Simulation summary

* monoclinic Ag$_{3}$Zn intermetallic (#12), (010) surface plane, 4.3 Å thin film: LDA N(E) within ~0.2 eV of E$_{F}$ 0.287 states/eV per atom
* HfSeTe (P3m1): LDA N(E) within ~0.2 eV of E$_{F}$ 0.264 states/eV per atom, mean magnitude of the group velocity on the Fermi surface 4.659 10⁵ m/s
* tetragonal Hf$_{2}$Ga intermetallic (#140), (101) surface plane, 6.2 Å thin film: PBEsol N(E) within ~0.2 eV of E$_{F}$ 0.813 states/eV per atom
* L12 TaCo3 (Pm-3m), (111) surface, 6.2 Å film: LDA N(E) within ~0.2 eV of E$_{F}$ 1.827 states/eV per atom
* tetragonal ferrous telluride: PBE+D3(BJ) N(E) within ~0.2 eV of E$_{F}$ 0.639 states/eV per atom, mean magnitude of the group velocity on the Fermi surface 3.269 10⁵ m/s, spin polarization around the Fermi energy 19.79 %, maximum local spin moment 2.039 Bohr magnetons; vs experiment: ordered moment 2 μB (for Fe, approximate value, slight excess Fe, neutron diffraction)
* orthorhombic Br$_{2}$CoCrS$_{2}$ (#25), 2D sheet, 1 monolayer: rev-vdW-DF2 (remark: doubtful) N(E) within ~0.2 eV of E$_{F}$ 0.214 states/eV per atom, spin polarization around the Fermi energy 38.76 %
* rhombohedral CNNb$_{2}$ (#166), (10$\bar{1}$0) surface plane, 5.4 Å thin film: PBE N(E) within ~0.2 eV of E$_{F}$ 0.462 states/eV per atom
* monoclinic rhodium telluride (Rh$_{3}$Te$_{4}$) (#12): PBEsol N(E) within ~0.2 eV of E$_{F}$ 0.585 states/eV per atom
* NiSb2 (Pnnm), (010) surface, 12.7 Å film: LDA N(E) within ~0.2 eV of E$_{F}$ 0.528 states/eV per atom
* tetragonal SSeTa$_{4}$ (#99), (110) surface plane, 9.4 Å thin film: revPBE N(E) within ~0.2 eV of E$_{F}$ 0.526 states/eV per atom
* fluorite-type CoSi2 (Fm-3m), (111) surface, 6.2 Å film: LDA N(E) within ~0.2 eV of E$_{F}$ 0.548 states/eV per atom
* TiTaC2 (R-3m), (10-10) surface, 4.5 Å film: PBEsol N(E) within ~0.2 eV of E$_{F}$ 0.708 states/eV per atom
* trigonal NiAuSn$_{2}$ intermetallic (#164), (11$\bar{2}$0) surface plane, 6.3 Å thin film: PBE N(E) within ~0.2 eV of E$_{F}$ 0.582 states/eV per atom
* marcasite-type copper diselenide: PBEsol N(E) within ~0.2 eV of E$_{F}$ 0.496 states/eV per atom
* monoclinic Nb$_{3}$Mo$_{4}$ intermetallic (#12): r²SCAN+rVV10 N(E) within ~0.2 eV of E$_{F}$ 0.500 states/eV per atom
* hexagonal CaIn$_{2}$ intermetallic (#194), (11$\bar{2}$0) surface plane, 9.7 Å thin film: PBEsol (remark: doubtful) N(E) within ~0.2 eV of E$_{F}$ 0.600 states/eV per atom